Computed values

[PBEsol + SOC] L12 Pt3In (Pm-3m): superconducting temperature at other mu star (0.10) = 0.32 K, superconducting temperature at other mu star (0.16) = 0.00 K
[PBEsol + SOC] Sc4SbS2 (Cmcm, No. 63): superconducting temperature at other mu star (0.10) = 0.00 K, superconducting temperature at other mu star (0.16) = 0.00 K